{"compound": "Mg31SnTe24S8", "space_group": "Cmm2", "method": "HSEsol", "mean atomic volume [Å3/atom]": 30.3}